Calculated properties

1. zircon-type HfO₄Si, F–Si defect pair (F_O–Si_Hf), charge +2, spin 1/2, about C1 symmetry, nucleus: O with 1 Si at 1.64 Å and 2 Hf at 2.15 to 2.23 Å, 2.55 Å from the atom with the most spin: DD-PBE0 on HSE06 geometries (remark: the sign means little, as η is near 1) quadrupole coupling eQVzz/h of ¹⁷O -2.11 MHz